Calculated properties

## Al (space group Fm$\bar{3}$m), (111) cleavage through a layer of substitutional Be on Al sites, beryllium sheet concentration 3.63/nm², equivalent to 1 in every 4 primitive planar cells, neutral supercell, split at an interlayer distance of 2.30 Å
r2SCAN meta-GGA results
rigid decohesion energy at an opening of 2.2 Å: 1.846 J/m²
rigid separation energy in the large-separation limit: 2.049 J/m²